With GGA-PBEsol, we obtain for MoCo5 in P-62m (remark: without LO-TO splitting) a top zone-centre optical mode of 299 cm⁻¹.

With PET-OMAD-S+D3(BJ) (machine-learned potential), we obtain for ordered WS0.75Se1.25 in P3m1, No. 156 (+2.4% biaxial strain in the (0001) plane, other dimensions held) (remark: without LO-TO splitting) a top zone-centre optical mode of 405 cm⁻¹.

With GGA-PBEsol, we obtain for IrAgCu6 in P4/mmm, No. 123 (remark: without LO-TO splitting) a top zone-centre optical mode of 240 cm⁻¹.

With PET-OMAD-S (machine-learned potential), we obtain for Ca2MgNBi in P4/mmm (remark: without LO-TO splitting) a top zone-centre optical mode of 454 cm⁻¹.

Calculations on Ti2C in P-3m1 with r2SCAN meta-GGA (remark: without LO-TO splitting) yield a top zone-centre optical mode of 619 cm⁻¹.

Calculations on L12 MnNi3 (+0.8% biaxial strain in the (001) plane) with MACE-MPA-0 (machine-learned potential) (remark: without LO-TO splitting) yield a top zone-centre optical mode of 263 cm⁻¹.

With GGA-PBEsol, we obtain for LuSbO4 in I4_1/a, No. 88 (on the lattice of LaSbO4) (remark: without LO-TO splitting) a top zone-centre optical mode of 611 cm⁻¹.

With r2SCAN meta-GGA, we obtain for ordered ZnS0.2Se0.8 in R3m, No. 160 (-1.2% biaxial strain in the (11-20) plane) (remark: without LO-TO splitting) a top zone-centre optical mode of 325 cm⁻¹.

Calculations on SrMg2H6 in P4/mmm, No. 123 (at 16 GPa) with optB86b-vdW (remark: without LO-TO splitting) yield a top zone-centre optical mode of 2356 cm⁻¹.

Calculations on ordered TaSe0.75S1.25 in Cm, No. 8 with r²SCAN+D3(BJ) (remark: without LO-TO splitting) yield a top zone-centre optical mode of 361 cm⁻¹.

With SevenNet-l3i5 (machine-learned potential), we obtain for NbZn2Si in P4/mmm, No. 123 (remark: doubtful: it relaxed to a cell whose proportions differ from the given one's by over 8%; without LO-TO splitting) a top zone-centre optical mode of 324 cm⁻¹.

Calculations on ordered Mg0.4Hg0.2Zn0.4Te in R3m, No. 160 with PET-OMAD-S (machine-learned potential) (remark: without LO-TO splitting) yield a top zone-centre optical mode of 276 cm⁻¹.